We ran r2SCAN on a neutral arsenic vacancy (V_As) (site 1 of 2) in ordered Ta0.25Nb0.75As0.5P0.5 in C2 (supercell size: 32 atoms) and found that its mean outward displacement of first-shell atoms from the defect site is 0.003 angstrom and its maximum atomic displacement in the host lattice is 0.047 angstrom.
When CrFeCoGa(110) in F-43m (6.0-Å-thick slab) is calculated with PBEsol (remark: doubtful), the surface formation energy is 2.40 J m⁻².
When a freestanding sheet of LuInI6 in C2 (layer count 2) is calculated with PBEsol+D3, the EA is 4.67 eV.
When a (100) film of Pt2Pd3Zn2 (about 13 Å thick (on the ordered crystal's own axes), with Au for the outermost Pd) is calculated with vdW-DF-cx, the DOS near E_F (about ±0.2 eV) is 0.511 states/eV per atom.
When Zr2Ti2C3 in C2/m is calculated with PET-OMat-S (machine-learned potential), the polycrystalline shear modulus in the Voigt-Reuss-Hill approximation is 124.5 GPa, the Hill Young's modulus E_H is 299.3 GPa, the Poisson's ratio from the Hill-averaged bulk and shear moduli is 0.202, the longitudinal sound speed in the polycrystalline material is 7.755 km s⁻¹, the polycrystalline shear wave velocity is 4.740 km s⁻¹ and the Debye characteristic temperature from elastic data is 655.3 K.
When substitutional sulfur on the arsenic site (S_As) in ordered InP0.5As0.25Sb0.25 in I-42m (1-in-4 replacement) is calculated with r2SCAN, the ΔE_sub is 0.12 eV.
When substitutional zinc on the lithium site (Zn_Li) (site 2 of 3) in Li5HF4 in R-3m (1-in-20 replacement) is calculated with r²SCAN+D3(BJ)-ATM, the net spin magnetic moment per cell is 1 μ_B and the highest spin moment of any atom is 0.068 μ_B.
When substitutional gallium on the tin site (Ga_Sn) (site 3 of 6) in Sn6Ge3Si5 in Cm (1-in-18 replacement) is calculated with PET-OMAD-S+D3(BJ) (machine-learned potential), the ΔE_sub is -0.16 eV.
We ran MS-PBEl on YScAs in P4/nmm and found that its DOS near E_F (about ±0.2 eV) is 0.733 states/eV per atom.
We ran HSE06+D3 on a freestanding sheet of Na2HfI6 in R-3 (layer count 3) and found that its ionization potential is 7.10 eV.
When Cl substituting for O (site 3 of 5) in Pb2ScTaO6 in Pmm2 (8.33% Cl) is calculated with PBEsol, the theoretical widest DOS gap near the Fermi level E_F is 2.492 eV and the theoretical highest occupied to lowest unoccupied eigenvalue gap is 0.000 eV.
We ran PBEsol on the neutral carbon interstitial (C_i) in Nb11W5 in Pm-3m (supercell size: 32 atoms, chemical potential limit: W-rich) and found that its formation energy E_f is -0.32 eV.
We ran PBEsol on ordered Sn0.5Ge0.5O2(100) in I4_1md (9.8-Å-thick slab) (remark: doubtful: the cell isn't fully relaxed) and found that its ionization potential is 7.12 eV.
We ran PBEsol on Ti4Ga5Sn in P4/m and found that its lowest optical phonon frequency at Γ (imaginary shown as negative) is 115.3 cm^-1.
When KAgC2(110) in P4/mmm (14.9-Å-thick slab) is calculated with HSE06, the EA is 2.46 eV.
We ran r2SCAN on Ti2WRu in P4/mmm and found that its DOS near E_F (about ±0.4 eV) is 0.810 states/eV per atom.